Calculated properties

1. the gas-phase dissociative electron attachment e⁻ + RhMe(CO)4 → Rh(CO)4 + CH3⁻: r²SCAN-D4//ωB97X-D3(BJ) (remark: not checked against measurements) minimum energy thermochemically required for the reaction at 0 K 1.96 eV
2. gas-phase dissociative electron attachment e⁻ + SiH3(CH2Ph) → SiH3 + CH2Ph⁻: ωB97M-V//ωB97X-D3(BJ) (remark: not checked against measurements) minimum energy thermochemically required for the reaction at 0 K 2.38 eV
3. the gas-phase dissociative ionization e⁻ + CH3CO → CMe⁺ + O + 2 e⁻, parent molecule: acetyl radical: ωB97M-V//ωB97X-D3(BJ) (remark: not checked against measurements) minimum energy thermochemically required for the reaction at 0 K 16.13 eV
4. Cl-atom loss on electron ionization of gaseous GeF3Cl (products: GeF3⁺ + Cl + 2 e⁻): CCSD(T)//ωB97X-D3(BJ) (remark: not checked against measurements) minimum energy thermochemically required for the reaction at 0 K 14.10 eV
5. the gas-phase dissociative electron attachment e⁻ + COF2 → CF2⁻ + O: r²SCAN-D4//ωB97X-D3(BJ) (remark: not checked against measurements) minimum energy thermochemically required for the reaction at 0 K 6.55 eV
6. IrI⁻ + CO⁺ ion-pair channel of gas-phase IrI(CO) under electron impact: ωB97M-V//ωB97X-D3(BJ) (remark: not checked against measurements; a ground state's spin is unsure) minimum energy thermochemically required for the reaction at 0 K 14.59 eV
7. the gas-phase dissociative electron attachment e⁻ + TaMeCl4 → TaMeCl3 + Cl⁻: r²SCAN-D4//ωB97X-D3(BJ) (remark: not checked against measurements) minimum energy thermochemically required for the reaction at 0 K 0.40 eV
8. gas-phase ion-pair formation e⁻ + SiF2(NHtBu) → SiF(NHtBu)⁺ + F⁻ + e⁻: B2GP-PLYP-D3(BJ)//ωB97X-D3(BJ) (remark: not checked against measurements) minimum energy thermochemically required for the reaction at 0 K 9.78 eV
9. the gas-phase dissociative electron attachment e⁻ + OsCl → Os + Cl⁻: B2GP-PLYP-D3(BJ)//ωB97X-D3(BJ) (remark: not checked against measurements; includes a large, rough spin-orbit shift) minimum energy thermochemically required for the reaction at 0 K 0.03 eV
10. gas-phase dissociative electron attachment e⁻ + In(vinyl)3 → In(vinyl)2⁻ + C2H3: ωB97M-V//ωB97X-D3(BJ) (remark: not checked against measurements) minimum energy thermochemically required for the reaction at 0 K 1.54 eV
11. gas-phase dissociative electron attachment e⁻ + Si(NEtMe)(OMe)3 → Si(NEtMe)(OMe)2⁻ + OCH3: r²SCAN-D4//ωB97X-D3(BJ) (remark: not checked against measurements) minimum energy thermochemically required for the reaction at 0 K 3.76 eV
12. gas-phase dissociative electron attachment e⁻ + InMe2Ph → InMe2⁻ + Ph: PBE0-D3(BJ)//ωB97X-D3(BJ) (remark: not checked against measurements) minimum energy thermochemically required for the reaction at 0 K 1.90 eV
13. gas-phase dissociative electron attachment e⁻ + La(OMe)3 → La(OMe)2⁻ + OCH3: r²SCAN-D4//ωB97X-D3(BJ) (remark: not checked against measurements) minimum energy thermochemically required for the reaction at 0 K 3.92 eV
14. polar dissociation of an isolated TeO2Br molecule to TeOBr⁺ and O⁻ by electron impact: B2GP-PLYP-D3(BJ)//ωB97X-D3(BJ) (remark: not checked against measurements) minimum energy thermochemically required for the reaction at 0 K 9.78 eV
15. the gas-phase ion-pair formation e⁻ + Sn(NCO)4 → Sn(NCO)3⁺ + NCO⁻ + e⁻: r²SCAN-D4//ωB97X-D3(BJ) (remark: not checked against measurements) minimum energy thermochemically required for the reaction at 0 K 8.65 eV
16. H-atom loss on electron ionization of gaseous SiH3Br (products: SiH2Br⁺ + H + 2 e⁻): CCSD(T)//ωB97X-D3(BJ) (remark: not checked against measurements) minimum energy thermochemically required for the reaction at 0 K 11.63 eV
17. gas-phase dissociative ionization e⁻ + BMe3(PH3) → BMe3 + PH3⁺ + 2 e⁻: B2GP-PLYP-D3(BJ)//ωB97X-D3(BJ) (remark: not checked against measurements) minimum energy thermochemically required for the reaction at 0 K 9.74 eV
18. Cl-atom loss on electron ionization of gaseous TaFCl2 (products: TaFCl⁺ + Cl + 2 e⁻): r²SCAN-D4//ωB97X-D3(BJ) (remark: not checked against measurements; a ground state's spin is unsure) minimum energy thermochemically required for the reaction at 0 K 12.80 eV
19. gas-phase negative ion formation via e⁻ + ReOF4 → ReOF3⁻ + F: r²SCAN-D4//ωB97X-D3(BJ) (remark: not checked against measurements) minimum energy thermochemically required for the reaction at 0 K 2.20 eV
20. gas-phase dissociative ionization e⁻ + HfI(NMe2) → HfI + NMe2⁺ + 2 e⁻: ωB97M-V//ωB97X-D3(BJ) (remark: not checked against measurements; a ground state's spin is unsure; the ion is taken intact, though it has a lower isomer) minimum energy thermochemically required for the reaction at 0 K 12.93 eV
21. gas-phase dissociative ionization e⁻ + Ti(NMe2)2(OH) → Ti(NMe2)(OH) + NMe2⁺ + 2 e⁻: r²SCAN-D4//ωB97X-D3(BJ) (remark: not checked against measurements; a ground state's spin is unsure; the ion is taken intact, though it has a lower isomer) minimum energy thermochemically required for the reaction at 0 K 12.07 eV
22. gas-phase dissociative electron attachment e⁻ + BuPO3H2 → nBu + PO(OH)2⁻, parent molecule: butylphosphonic acid: r²SCAN-D4//ωB97X-D3(BJ) (remark: not checked against measurements) minimum energy thermochemically required for the reaction at 0 K 1.41 eV
23. the gas-phase dissociative ionization e⁻ + TeO2(OH) → TeO(OH)⁺ + O + 2 e⁻: CCSD(T)//ωB97X-D3(BJ) (remark: not checked against measurements) minimum energy thermochemically required for the reaction at 0 K 11.14 eV
24. gas-phase dissociative ionization e⁻ + SnMe3(CH2SiMe3) → SnMe2(CH2SiMe3) + CH3⁺ + 2 e⁻: PBE0-D3(BJ)//ωB97X-D3(BJ) (remark: not checked against measurements) minimum energy thermochemically required for the reaction at 0 K 12.87 eV
25. Br⁺ + Al + 2e⁻ channel in the electron ionization of gas-phase AlBr: B2GP-PLYP-D3(BJ)//ωB97X-D3(BJ) (remark: not checked against measurements) minimum energy thermochemically required for the reaction at 0 K 16.15 eV
26. the gas-phase dissociative ionization e⁻ + InBr → In⁺ + Br + 2 e⁻: CCSD(T)//ωB97X-D3(BJ) (remark: not checked against measurements) minimum energy thermochemically required for the reaction at 0 K 9.57 eV
27. gas-phase ion-pair formation e⁻ + BCl2(NHtBu) → BCl2⁻ + NHtBu⁺ (rearranged) + e⁻: PBE0-D3(BJ)//ωB97X-D3(BJ) (remark: not checked against measurements) minimum energy thermochemically required for the reaction at 0 K 9.18 eV
28. O-atom loss on electron ionization of gaseous SO2 (products: SO⁺ + O + 2 e⁻): CCSD(T)//ωB97X-D3(BJ) (remark: not checked against measurements) minimum energy thermochemically required for the reaction at 0 K 15.77 eV
29. SiF2⁻ + SH channel of dissociative attachment to SiF2(SH) in the gas phase: r²SCAN-D4//ωB97X-D3(BJ) (remark: not checked against measurements) minimum energy thermochemically required for the reaction at 0 K 1.58 eV
30. gas-phase ion-pair formation e⁻ + Ir(EtCp)(cod) → Ir(cod)⁺ + EtCp⁻ + e⁻, cod: 1,5-cyclooctadiene: PBE0-D3(BJ)//ωB97X-D3(BJ) (remark: not checked against measurements) minimum energy thermochemically required for the reaction at 0 K 9.14 eV
31. Br-atom loss on electron ionization of gaseous SiF2Br2 (products: SiF2Br⁺ + Br + 2 e⁻): r²SCAN-D4//ωB97X-D3(BJ) (remark: not checked against measurements) minimum energy thermochemically required for the reaction at 0 K 12.53 eV
32. the gas-phase ion-pair formation e⁻ + MgEt(OH) → MgEt⁺ + OH⁻ + e⁻: r²SCAN-D4//ωB97X-D3(BJ) (remark: not checked against measurements) minimum energy thermochemically required for the reaction at 0 K 9.43 eV